Simulation summary

crystal, symmetry, method, result, observed
SbOF3, P21/c, r²SCAN+rVV10 shifted to the HSE06 gap, static index of refraction (electronic only) 1.62; high-frequency dielectric constant 2.63; refractive index at 589 nm 1.64; long-wavelength refractive-index anisotropy 0.080; birefringence Δn at 589 nm 0.082; νd 42, -
C13H20ClN3O2, P-1, r²SCAN+rVV10 shifted to the HSE06 gap, static index of refraction (electronic only) 1.73; high-frequency dielectric constant 3.00; refractive index at 589 nm 1.78; long-wavelength refractive-index anisotropy 0.348; birefringence Δn at 589 nm 0.417; νd 19, -
LiNbAs2O7, P1, r²SCAN shifted to the HSE06 gap, static index of refraction (electronic only) 1.93; high-frequency dielectric constant 3.73; refractive index at 589 nm 1.98; long-wavelength refractive-index anisotropy 0.162; birefringence Δn at 589 nm 0.188; νd 26, -
PbPtNpO6, P-31c, r²SCAN shifted to the HSE06 gap, static index of refraction (electronic only) 2.44; high-frequency dielectric constant 5.93; refractive index at 589 nm 2.61; long-wavelength refractive-index anisotropy 0.162; birefringence Δn at 589 nm 0.197; νd 9.1, -
SrPtBr6, C2/c, r²SCAN+rVV10 shifted to the HSE06 gap, static index of refraction (electronic only) 2.29; high-frequency dielectric constant 5.25; refractive index at 589 nm 2.56; long-wavelength refractive-index anisotropy 0.100; birefringence Δn at 589 nm 0.247; lowest photon energy with direct absorption coefficient α_dir ≥ 1 μm⁻¹ 2.49 eV, -
La4PtBr5, P-1, r²SCAN+rVV10 shifted to the HSE06 gap, static index of refraction (electronic only) 4.61; high-frequency dielectric constant 21.2; refractive index at 589 nm 1.62; long-wavelength refractive-index anisotropy 3.273; birefringence Δn at 589 nm 0.330; lowest photon energy with direct absorption coefficient α_dir ≥ 1 μm⁻¹ 0.42 eV, -
V3O5F, P-1, r²SCAN+U shifted to the HSE06 gap, static index of refraction (electronic only) 2.67; high-frequency dielectric constant 7.11; refractive index at 589 nm 3.65; long-wavelength refractive-index anisotropy 0.449; birefringence Δn at 589 nm 1.522; lowest photon energy with direct absorption coefficient α_dir ≥ 1 μm⁻¹ 1.82 eV, -
MnI2, P-3m1, r²SCAN+U+rVV10 shifted to the HSE06 gap, static index of refraction (electronic only) 2.18; high-frequency dielectric constant 4.75; refractive index at 589 nm 2.27; long-wavelength refractive-index anisotropy 0.052; birefringence Δn at 589 nm 0.063; νd 18, -
NaWF6, C2/m, r²SCAN+U shifted to the HSE06 gap, static index of refraction (electronic only) 1.47; high-frequency dielectric constant 2.16; refractive index at 589 nm 1.49; long-wavelength refractive-index anisotropy 0.011; birefringence Δn at 589 nm 0.015; lowest photon energy with direct absorption coefficient α_dir ≥ 1 μm⁻¹ 6.11 eV, -
Cs3ThF7, Cm, r²SCAN shifted to the HSE06 gap, static index of refraction (electronic only) 1.46; high-frequency dielectric constant 2.14; refractive index at 589 nm 1.47; long-wavelength refractive-index anisotropy 0.005; birefringence Δn at 589 nm 0.005; νd 81, Cs3ThF7 (phase not stated): refractive index = 1.464 (at 589 nm)
C2H14Cl2CuN10O14, P-1, r²SCAN+rVV10 shifted to the HSE06 gap, static index of refraction (electronic only) 1.63; high-frequency dielectric constant 2.66; refractive index at 589 nm 1.65; long-wavelength refractive-index anisotropy 0.226; birefringence Δn at 589 nm 0.241; νd 48, -
C18H14BrNO2S, P-1, r²SCAN+rVV10 shifted to the HSE06 gap, static index of refraction (electronic only) 1.86; high-frequency dielectric constant 3.45; refractive index at 589 nm 1.93; long-wavelength refractive-index anisotropy 0.440; birefringence Δn at 589 nm 0.524; νd 16, -